DFT results

At the PBE level, trigonal intermetallic CoPd (space group P3m1) (+1.2% axial strain in the [0001] direction) shows a unit-cell edge length a of 2.682 Å, a lattice parameter c of 12.96 Å, a crystallographic density Dx of 10.20 g/cm3, a nearest-neighbor distance averaged over all atoms of 2.575 Å, a shortest Co–neighbor distance in the first coordination shell of 2.438 Å and a largest Co–ligand distance in the first coordination shell of 2.682 Å.
According to r2SCAN, orthorhombic barium lead titanium oxide Ba₂PbTiO₆ (space group Pmm2) (-1.2% axial strain in the [100] direction) has a unit-cell edge length a of 4.104 Å, a unit-cell parameter b of 8.246 Å, a lattice parameter c of 4.256 Å, a crystallographic density Dx of 7.214 g/cm3, a nearest-neighbor distance averaged over all atoms of 2.147 Å and a shortest Pb–neighbor distance in the first coordination shell of 2.052 Å.
According to r²SCAN+D3(BJ), rhombohedral BiSb₃Se₃Te₃ (space group R3m) (biaxial ε∥ = -0.75%, (001) plane) has a unit-cell edge length a of 4.147 Å, a lattice parameter c of 60.62 Å, a crystallographic density Dx of 6.589 g/cm3, a nearest-neighbor distance averaged over all atoms of 2.951 Å, a shortest Bi–neighbor distance in the first coordination shell of 3.016 Å and a largest Bi–ligand distance in the first coordination shell of 3.074 Å.
At the rev-vdW-DF2 level, orthorhombic ordered SnS₀.₅Se₀.₅ (space group Amm2) (biaxial ε∥ = -0.5%, (001) plane) shows a unit-cell edge length a of 4.173 Å, a unit-cell parameter b of 4.165 Å, a lattice parameter c of 11.63 Å, a crystallographic density Dx of 5.723 g/cm3, a nearest-neighbor distance averaged over all atoms of 2.675 Å and a shortest Se–neighbor distance in the first coordination shell of 2.743 Å.